Simulation summary

formula; case; theory; remark; cobalt-59 electric quadrupole coupling constant eQV_zz/h [MHz]; quadrupole asymmetry parameter
diamond cubic Si; cobalt interstitial neighboring a substitutional gallium impurity, charge 0, spin 1, about C3v symmetry, nucleus: Co with 1 Ga at 2.43 Å and 9 Si at 2.45 to 2.76 Å, part of the defect and with the most spin; HSE06; not checked against measurements; 7.54; 0.00